Simulation summary

Formula  Case  Functional  Remark  Result
sixfold-coordinated site on GaF3(01-12)  reaction Ga* + F* + Sn(acac)2(g) → Ga(acac)* + SnF(acac)(g) at a top Ga atom (originally bonded to 6 F), periodic surface cell, 2.01 nm² in area  r²SCAN+rVV10  not checked against measurements  reaction energy ΔE for taking up the ligand -1.46 eV
reaction RuH2(PF3)4(g) + 4 O3(g) → Ru(s) + 4 POF3(g) + H2(g) + 4 O2(g)  -  ωB97M-V with measured sublimation enthalpies  this method missed its lab check  reaction enthalpy at 298 K -17.21 eV
gas-phase bond fission of MoCl5(NCO) yielding MoCl4(NCO) + Cl  -  PBE0-D3(BJ)//ωB97X-D3(BJ)  not checked against measurements  ΔE_diss(0 K) 1.41 eV
the reaction MoO2I2* → MoO2I* + I* on Mo(110)  -  harmonic transition-state theory on rev-vdW-DF2  this method missed its lab check on barriers; a bond is so stretched that an adsorbate may be little more than its pieces; it probably has a faster way to split  log10 kb (s⁻¹ per site, unit coverages) at 300 °C 6.3